## BaErFe4O7 [C2]
r2SCAN+U results
largest local spin moment inside an atomic sphere, neglecting 4f moments: 3.54 μ_B
E(best non-AM order) − E(best AM order): -126 meV per magnetic atom

## Ge<sub>2</sub>Na<sub>4</sub>PbSe<sub>6</sub> [C2]
r2SCAN+rVV10 shifted to the HSE06 gap results
refractive index at 589 nm nearly normal to the ab plane: 2.73
refractive index at 589 nm for light polarized along b: 2.79
refractive index at 589 nm in a direction 4° from the a axis: 2.79

## Pd<sub>4</sub>Zn<sub>2</sub>InSn intermetallic [P4/mmm]
DFT (r2SCAN) results
mean net atomic charge of Pd from Bader analysis: -0.57 e
mean net atomic charge of Zn from Bader analysis: 0.47 e
mean net atomic charge of In from Bader analysis: 0.67 e
mean net atomic charge of Sn from Bader analysis: 0.66 e

## AgHfGeO5 [C2/c]
DFT (r2SCAN) results
energy above hull (E<sub>hull</sub>): 91 meV atom⁻¹
cohesive energy: 5.48 eV per atom
crystallographic density D<sub>x</sub>: 6.99 g cm⁻³
formation enthalpy with spin-orbit coupling: -2.068 eV per atom

## VCu<sub>6</sub>Zn<sub>5</sub> intermetallic [Cmmm]
DFT (r2SCAN) results
mean V Bader volume: 10.9 Å3
mean Cu Bader volume: 13.1 Å3
mean Zn Bader volume: 12.4 Å3

## ordered Hf<sub>0.5</sub>Zr<sub>0.5</sub>Ta<sub>2</sub> [F-43m]
DFT (r2SCAN) results
DOS at E<sub>F</sub> with SOC: 1.94 per eV per atom
SOC-corrected cohesive energy: 6.85 eV per atom

## Fe2VGa [P4/mmm]
DFT (r2SCAN) results
nearest-neighbour Fe–V distance: 2.48 Å
nearest-neighbour Fe–Ga distance: 2.52 Å

## barium samarium iron oxide BaSmFe<sub>2</sub>O<sub>5</sub> [P4/mmm]
r2SCAN+U results
rigidity modulus: 79.2 GPa
tensile modulus: 201 GPa
transverse contraction ratio: 0.27
crystallographic density D<sub>x</sub>: 6.75 g cm⁻³
K: 141 GPa
A<sub>U</sub>: 0.53

## Sr<sub>2</sub>Rh<sub>3</sub>PdGa<sub>4</sub> intermetallic [P-4m2]
DFT (r2SCAN) results
bare conduction-electron plasma energy E<sub>p</sub>: 3.83 eV
smallest principal Drude plasma energy ħω_p: 3.03 eV
lowest plasmon energy: 12.66 eV
plasmonic figure of merit −ε′/ε″ at 633 nm: 0.55
solar absorptivity of the opaque material: 36 %
luminous transmittance of a 10 nm thick film: 31 %

## CaO<sub>6</sub>TeZr [P312]
r2SCAN shifted to the HSE06 gap results
long-wavelength refractive index: 1.86
optical dielectric constant: 3.47
refractive index at a wavelength of 589 nm: 1.89
Δn(λ → ∞): 0.118
589 nm birefringence: 0.127
Abbe no.: 41

## AlSnP14 [Pnma]
DFT (r2SCAN) results
heat of formation: -0.05 eV per atom

## iron germanide FeGe [Pnma]
DFT (r2SCAN) results
imaginary part of the dielectric constant due to interband transitions at 3 eV: 13
imaginary part of the dielectric constant due to interband transitions at 5 eV: 13

## H<sub>2</sub>PaSiTc [Cmcm]
DFT (r2SCAN) results
hydrogen electric field gradient (V<sub>zz</sub>): 0.44 ×10²¹ V/m²
H quadrupolar asymmetry parameter η<sub>Q</sub>: 0.02
abs(C<sub>Q</sub>) for H: 0.030 MHz
max. NQR freq. (H): 0.023 MHz

## LiTi3Cl8 [Cm]
r2SCAN+U+rVV10 results
energy above hull (E<sub>hull</sub>): 5 meV atom⁻¹
crystallographic density D<sub>x</sub>: 2.72 g cm⁻³

## NASICON Na<sub>4</sub>O<sub>12</sub>Si<sub>3</sub>Zr<sub>2</sub>
r2SCAN shifted to the HSE06 gap results
photon energy at which the direct absorption coefficient reaches 1 μm⁻¹: 6.60 eV
computed absorption onset energy minus bandgap: 0.49 eV
photon energy at which the direct absorption coefficient reaches 10 μm⁻¹: 6.86 eV
direct optical absorption coefficient α at λ = 589 nm: 0.00 per μm
ideal solar cell efficiency for a 0.5 μm thick absorber with direct absorption only: 0.0 %

## V<sub>5</sub>Mo<sub>4</sub>Ru intermetallic [P4/mmm]
DFT (r2SCAN) results
nearest-neighbour V–Mo distance: 2.62 Å
nearest-neighbour V–Ru distance: 2.63 Å